DFT results

DFT (PBE) gives K2NaGaP2 in Ibam (+3% uniaxial strain along [010], other dimensions held) (remark: doubtful) a harmonic mean of the directional hole effective masses of 0.484 m_0. DFT (PBEsol) predicts that CaAg2O2 in I41/amd, #141 has a harmonic mean of the directional hole effective masses of 0.429 m_0. DFT (PBE) predicts that In3ClBr2 in P-6m2 has a harmonic mean of the directional hole effective masses of 0.230 m_0. r2SCAN meta-GGA predicts that SiO2 in Cc (-3.6% uniaxial strain along [010], other dimensions held) (remark: doubtful) has a harmonic mean of the directional hole effective masses of 2.531 m_0. DFT (PBEsol) predicts that beta-silicon nitride in P63/m, #176 (biaxially strained by +0.5% in the (10-10) plane) has a harmonic mean of the directional hole effective masses of 1.003 m_0, a ΔE vs. the undeformed cell of 0.597 meV per atom and an avg. in-plane stress (+ = tension) of 2.295 GPa. DFT (PBE) predicts that SnSi5C6 in P3m1, #156 ([11-20] axis strained uniaxially by -3%) (remark: doubtful: the gap is so narrow that the bands may be inverted) has a harmonic mean of the directional hole effective masses of 0.611 m_0. WC predicts that CsKSnCl6 in F-43m, #216 (remark: doubtful) has a harmonic mean of the directional hole effective masses of 1.905 m_0. DFT (PBEsol) predicts that CuAlMo2O8 in P2, #3 has a harmonic mean of the directional hole effective masses of 1.491 m_0. DFT (PBE) predicts that TiSiO4 in P2 (remark: doubtful) has a harmonic mean of the directional hole effective masses of 2.232 m_0. r2SCAN meta-GGA predicts that SiWO5 in Pm, #6 (remark: doubtful) has a harmonic mean of the directional hole effective masses of 3.855 m_0. r2SCAN meta-GGA predicts that Hf3Zr3N4O6 in Cm, #8 (+3% [010] uniaxial strain, lateral dimensions fixed) (remark: doubtful) has a harmonic mean of the directional hole effective masses of 1.725 m_0. DFT-LDA gives Cd3Mg4O7 in Imm2, #44 ([010] axis strained uniaxially by +0.5%) a harmonic mean of the directional hole effective masses of 1.325 m_0, a ΔE vs. the undeformed cell of 0.098 meV per atom and an axial stress under uniaxial loading (tensile positive) of 0.461 GPa. SCAN gives ScLuAl2Se6 in P21/c, #14 a harmonic mean of the directional hole effective masses of 0.429 m_0. GLLB-SC predicts that TaNbO5 in Pm (-1.5% uniaxial strain along [100]) (remark: doubtful) has a harmonic mean of the directional hole effective masses of 2.547 m_0. PBE+rVV10L predicts that SnSiO4 in F-43m (remark: doubtful) has a harmonic mean of the directional hole effective masses of 2.505 m_0. DFT (PBE) predicts that SrZnSn2O6 in R3 (remark: doubtful) has a harmonic mean of the directional hole effective masses of 3.435 m_0. revPBE gives Sr2AlTaO6 in P4/mmm (remark: doubtful) a harmonic mean of the directional hole effective masses of 1.289 m_0. DFT (PBE) gives InGaO3 in R-3, #148 (biaxially strained by -2.4% in the (0001) plane) a harmonic mean of the directional hole effective masses of 1.382 m_0. DFT (PBE) predicts that HfTi2SiO8 in Pmmm, #47 (at a pressure of 2.5 GPa) has a harmonic mean of the directional hole effective masses of 2.295 m_0. DFT (PBEsol) gives CdMgS2 in P3m1, #156 a harmonic mean of the directional hole effective masses of 0.496 m_0. DFT (PBEsol) gives Cs6ZnSnS6 in Cm (-2.4% biaxial strain in the (100) plane) (remark: doubtful) a harmonic mean of the directional hole effective masses of 4.913 m_0. PBE+D4 predicts that In2GaAlAs4 in Pmm2, #25 (remark: doubtful: the gap is so narrow that the bands may be inverted) has a harmonic mean of the directional hole effective masses of 0.058 m_0. r2SCAN meta-GGA gives Sr2HfTiO6 in Amm2, #38 (remark: doubtful) a harmonic mean of the directional hole effective masses of 1.361 m_0. r2SCAN meta-GGA gives SnGeSiN4 in Cm, #8 a harmonic mean of the directional hole effective masses of 0.663 m_0. LAK predicts that cubic LAO in Pm-3m, #221 ((001) biaxial strain, ε_∥ = +1%, ε_⊥ = 0) (remark: doubtful) has a harmonic mean of the directional hole effective masses of 0.940 m_0. DFT (PBEsol) gives PbSrZr2O6 in R3m, #160 a harmonic mean of the directional hole effective masses of 1.512 m_0. DFT-LDA gives Mg2Zn3O5 in Imm2, #44 (remark: doubtful) a harmonic mean of the directional hole effective masses of 0.788 m_0. DFT-LDA predicts that CdMg3S3Te in P3m1, #156 has a harmonic mean of the directional hole effective masses of 0.418 m_0. GLLB-SC predicts that GaAl4BN6 in Cm, #8 (at a pressure of 3 GPa) has a harmonic mean of the directional hole effective masses of 0.828 m_0. GFN1-xTB (tight binding) predicts that WMoS4 in P-6m2 (+3% biaxial strain in the (0001) plane, other dimensions held) (remark: doubtful: it relaxed to a cell whose proportions differ from the given one's by over 8%) has a harmonic mean of the directional hole effective masses of 0.687 m_0, a ΔE vs. the undeformed cell of 20.04 meV per atom and an avg. in-plane stress (+ = tension) of 5.848 GPa. GFN1-xTB (tight binding) gives Cu2ClBr in P3m1, #156 ((0001) biaxial strain, ε_∥ = +1.6%, ε_⊥ = 0) a harmonic mean of the directional hole effective masses of 3.832 m_0, a ΔE vs. the undeformed cell of 4.164 meV per atom and an avg. in-plane stress (+ = tension) of 1.777 GPa. r2SCAN meta-GGA predicts that Cd2Zn4S3Te3 in Cm, #8 ((001) biaxial strain, ε_∥ = +3%, ε_⊥ = 0) (remark: doubtful) has a harmonic mean of the directional hole effective masses of 0.285 m_0.